DFT results

- wurtzite Ga0.75Sc0.25N with B on 4.17% of the cation sites, stress-free, one quasi-random Ga34Sc12B2N48 cell, single domain: DFT-PBEsol (remark: the same calculation in r2SCAN+rVV10 missed its lab check) piezoelectric charge coefficient (d33) 9.1 pm/V, piezoelectric charge coefficient (d31) -3.7 pm/V, piezoelectric charge coefficient (d15) -3.0 pm/V, film piezoelectric modulus d33,f under substrate clamping, along c 5.70 pm/V
- gas-phase ligand exchange Zn(CH3)2 + Zn(C2H5)2 → Zn(C2H5)(CH3) + Zn(C2H5)(CH3): PBE0-D3(BJ)//ωB97X-D3(BJ) (remark: not checked against measurements) molar reaction enthalpy ΔrH at T = 298 K 0.2 kJ mol⁻¹
- B2 AuZn (Pm-3m, #221): hybrid DFT (HSE06) (remark: not checked against measurements; the lattice has imaginary phonons at 295 K in one or more functionals) total Fermi surface area, summed over both spins 36.8 Å⁻², average Fermi velocity 17.4 ×10⁵ m/s, density of states at the Fermi level 0.205 states/(eV atom)
- Cu(111) (clean surface), reaction Hf(NEtMe)4 → Hf(NEtMe)3* + NEtMe* (Hf(NEtMe)4 = tetrakis(ethylmethylamido)hafnium) at a full inhibitor layer of acetylacetone (enol) (bound by Hacac → C5H7O2* + ½ H2; 2.7 per nm²), surface cell area 1.48 nm², p = 10 Pa: transition-state theory on optB88-vdW//r²SCAN+rVV10 (remark: not checked against measurements; a product has no bond to the surface, and might desorb; from a constrained structure, not a true saddle; includes a rearrangement of the surface; the inhibitors move aside, over an unknown barrier; the top may be a constrained point on the way into the layer; with estimated vibrations) log10 of net reaction events per site per second at 150 °C, disregarding competing reactions 1.0, log10 of net reaction events per site per second at 250 °C, disregarding competing reactions 0.3, log10 of net reaction events per site per second at 350 °C, disregarding competing reactions -1.0